| formula | space group | case | theory | remark | result | measured |
|---|---|---|---|---|---|---|
| ZrIrZnAl | F-43m | - | r²SCANh | - | calculated energy band gap 0.50 eV | - |
| tetragonal PbEu2SnTe4 | No. 123 | - | r²SCAN+rVV10 | - | formation enthalpy -1.17 eV per atom | - |
| RbCrTi3O8 | P1 | - | r²SCAN+rVV10 | the magnetic order is undecided | magnetic moment 0.23 Bohr magnetons per atom | - |
| orthorhombic RbTlBr2 | No. 38 | - | r²SCAN+rVV10 | - | calculated energy band gap 2.58 eV | - |
| orthorhombic CaMgGe | No. 62 | - | GGA-PBE | - | shear modulus G 38 GPa; E 90 GPa | - |
| monoclinic MgC2 | No. 15 | - | r²SCAN | - | formation enthalpy 0.34 eV per atom | MgC2 (P42/mnm): formation enthalpy 21 kcal/mol, or 0.304 eV/atom (298 K) |
| ScTi2CuB5 | Cmcm | no spin | r²SCAN | - | atomic volume 9.8 Å3/atom | - |
| triclinic CaV5O11 | No. 2 | - | r²SCAN | - | ρ_calc 3.81 g/cm³; signed distance to the hull of all other phases (positive above) 85 meV/atom; cohesive energy per atom 6.02 eV per atom | - |
| orthorhombic Na6CuPt2O6 | No. 71 | - | r²SCAN | the magnetic order is undecided | magnetic moment 0.07 Bohr magnetons per atom | - |
| hexagonal Sc2Ta3N5 | No. 187 | - | r²SCAN | - | calculated energy band gap 0.00 eV | - |
| orthorhombic Rb5NaSe3 | No. 38 | gap: G0W0, wavelength: 589, thickness: 500 | r²SCAN+rVV10 with independent particles and G0W0's gap | - | high-frequency dielectric constant ε∞ in the independent-particle approximation 3.39 | - |
| trigonal ScAlBC | No. 164 | - | r²SCAN | - | compression modulus 176 GPa | - |